First-principles data

Q: What does r2SCAN give for Ti2Cu3Ag3 [Pmm2] (1 + 1 superlattice)?
A: The crystallographic density D_x is 8.507 g/cm³, the mean nearest-neighbor separation is 2.679 Å, the lattice parameter along the a axis is 4.479 Å, the b-axis lattice constant is 5.703 Å, the unit-cell edge length c is 4.661 Å and the average nearest-neighbor distance around Cu (CN = 12) is 2.754 Å.

Task: estimate the HSE06 result for Ag2AlGaO4 [P-3m1, no. 164] (1/1 superlattice).
Answer: crystallographic density D_x 6.760 g/cm³, mean nearest-neighbor separation 1.996 Å, lattice parameter along the a axis 2.945 Å, unit-cell edge length c 12.31 Å, average nearest-neighbor distance around Al (CN = 6) 1.942 Å and average nearest-neighbor distance around Ga (CN = 6) 1.982 Å